| compound | symmetry | theory | result | experimental value |
|---|---|---|---|---|
| tantalum pentoxide | #65 | r²SCAN+rVV10 | modulus of rigidity 51 GPa; modulus of elasticity 137 GPa | Ta2O5 (phase not stated): shear modulus = 58 GPa (effective C44 of textured sputtered film, surface acoustic waves), Young's modulus = 116 GPa (film, ion-beam sputtered, 150 nm on fused silica, nanoindentation continuous stiffness) |
| Zr3NiBi7 | #62 | r2SCAN meta-GGA | modulus of rigidity 43 GPa; modulus of elasticity 109 GPa | - |
| Ni3Mn3V4O16 | #5 | r²SCAN+U | modulus of rigidity 61 GPa; modulus of elasticity 158 GPa | - |
| strontium nickelate | #62 | r²SCAN+U | modulus of rigidity 51 GPa; modulus of elasticity 130 GPa | - |
| Cu11Se6 | #2 | r2SCAN meta-GGA | modulus of rigidity 9 GPa; modulus of elasticity 25 GPa | - |
| MnO(PO4) | Pnma | r²SCAN+U | modulus of rigidity 55 GPa; modulus of elasticity 137 GPa | - |
| TlLuO2 | #166 | r²SCAN+rVV10 | modulus of rigidity 47 GPa; modulus of elasticity 122 GPa | - |
| ZnBeSe2 | #29 | r2SCAN meta-GGA | modulus of rigidity 40 GPa; modulus of elasticity 102 GPa | - |
| bismuth selenide | #63 | r²SCAN+rVV10 | modulus of rigidity 19 GPa; modulus of elasticity 47 GPa | Bi2Se3 (R-3m): Young's modulus = 70 GPa (film, on c-plane sapphire, approximate, Berkovich nanoindentation) |
| CaYAlHfO6 | #2 | r2SCAN meta-GGA | modulus of rigidity 105 GPa; modulus of elasticity 266 GPa | - |
| K2La8O8Te5 | #139 | r2SCAN meta-GGA | modulus of rigidity 29 GPa; modulus of elasticity 75 GPa | - |
| NbIr3 | #221 | r2SCAN meta-GGA | modulus of rigidity 222 GPa; modulus of elasticity 547 GPa | - |
| Ca2Sc3RuSn2 | #123 | r2SCAN meta-GGA | modulus of rigidity 37 GPa; modulus of elasticity 91 GPa | - |
| LaNiC2 | Amm2 | r2SCAN meta-GGA | modulus of rigidity 83 GPa; modulus of elasticity 207 GPa | - |
| Cu3Al2Te5 | Cmc21 | r2SCAN meta-GGA | modulus of rigidity 22 GPa; modulus of elasticity 58 GPa | - |
| Hf4Ta4Si9As3SeS3 | P4mm | r2SCAN meta-GGA | modulus of rigidity 95 GPa; modulus of elasticity 232 GPa | - |
| KFe10GaGe2As2 | #6 | r2SCAN meta-GGA | modulus of rigidity 41 GPa; modulus of elasticity 108 GPa | - |
| niobium dioxide | #14 | r2SCAN meta-GGA | modulus of rigidity 97 GPa | NbO2 (tetragonal, I41/a): shear modulus = 97.7 GPa (298 K, Hill average from single-crystal constants, ultrasonic pulse) |
| Mg5Pd4Sb4 | #215 | r2SCAN meta-GGA | modulus of rigidity 33 GPa; modulus of elasticity 89 GPa | - |
| HfZrCN | #160 | r2SCAN meta-GGA | modulus of rigidity 189 GPa; modulus of elasticity 455 GPa | - |
| Na2Ir3O9 | #63 | r2SCAN meta-GGA | modulus of rigidity 43 GPa; modulus of elasticity 109 GPa | - |
| NbGaGe | #43 | r2SCAN meta-GGA | modulus of rigidity 102 GPa; modulus of elasticity 248 GPa | - |
| PdRhTe2 | #164 | r2SCAN meta-GGA | modulus of rigidity 27 GPa; modulus of elasticity 75 GPa | - |
| Mn3In2Cl8 | #12 | r²SCAN+rVV10 | modulus of rigidity 9 GPa; modulus of elasticity 24 GPa | - |